* interstitial H2 molecule in amorphous In-Ga-Zn oxide (In:Ga:Zn = 4:1:1), mean over sites beside voids: HSE06 (relaxed in HSE06) + transition-state theory with r2SCAN prefactors (remark: a learned potential made the glass; not checked against measurements) log10 of the lowest-barrier hop's rate per second (charge 0, H2 moves to another place, at 100 °C) -1.0, log10 of the lowest-barrier hop's rate per second (charge 0, H2 moves to another place, at 250 °C) 2.8, log10 of the lowest-barrier hop's rate per second (charge 0, H2 moves to another place, at 400 °C) 4.9
* gas-phase dissociation Al(vinyl)⁻ → Al⁻ + C2H3: ωB97M-V//ωB97X-D3(BJ) (remark: not checked against measurements; more diffuse functions might bind the anion more; the ion is at best metastable) dissociation energy at 0 K 3.16 eV
* a-SiO2 with a low mass density, one H2O molecule, at one cell's bottleneck, in a ring of 9 Si and 9 O atoms, centred 2.33 Å from the nearest atom of the undisturbed glass, closest contact H to O 1.86 Å: transition-state theory on r2SCAN+rVV10 (remark: not checked against measurements; the glass is a bond-switching model; uncertain by an order of magnitude or more; a real film may be far more permeable) log10 of the permeability in mol/(m s Pa) (that cell's, dilute gas, 200 °C) -15.8, log10 of the permeability in mol/(m s Pa) (that cell's, dilute gas, 400 °C) -15.6, log10 of the permeability in mol/(m s Pa) (that cell's, dilute gas, 900 °C) -15.2
* substitutional N at the O site in a-InGaZnO with In:Ga:Zn = 1:3:2, at an O site originally bonded to Ga at 1.86 Å, Ga at 1.89 Å, In at 2.19 Å: HSE06 (relaxed in HSE06) (remark: a learned potential made the glass; not checked against measurements, and a related check on crystals missed; the RPA puts such levels lower in energy; one site in one model; includes a lasting rearrangement of the glass) transition level below conduction band (+1/-1) 1.28 eV